{"compound": "Fe2CoGa", "space_group": "F-43m", "method": "r²SCAN", "B_0 [GPa]": 173}
{"compound": "CaNi3ZnAl", "space_group": "P-62m", "method": "r²SCAN", "B_0 [GPa]": 115}
{"compound": "MgCd2ZnO4", "space_group": "Imma", "method": "r2SCAN+rVV10", "B_0 [GPa]": 166}
{"compound": "TiTaSe", "space_group": "P4/nmm", "method": "r2SCAN+rVV10", "B_0 [GPa]": 76}
{"compound": "NiPd", "space_group": "R-3m", "method": "r²SCAN", "B_0 [GPa]": 185}
{"compound": "LiMoS2", "space_group": "P-1", "method": "r²SCAN", "B_0 [GPa]": 87}
{"compound": "Sr3HgO", "space_group": "Pm-3m", "method": "r2SCAN+rVV10", "B_0 [GPa]": 43}
{"compound": "CdBeTe2", "space_group": "I-42d", "method": "r2SCAN+rVV10", "B_0 [GPa]": 51}
{"compound": "Ba2La4CuPtO10", "space_group": "Cmmm", "method": "r2SCAN+U", "B_0 [GPa]": 124}
{"compound": "Mg2Ti4O9", "space_group": "P-3c1", "method": "r²SCAN", "B_0 [GPa]": 199}
{"compound": "ScMn6Si6", "space_group": "P6/mmm", "method": "r²SCAN", "B_0 [GPa]": 164}
{"compound": "hcp Zn", "space_group": "P6_3/mmc", "lab value": "bulk modulus 69.4 GPa", "method": "r²SCAN", "B_0 [GPa]": 80}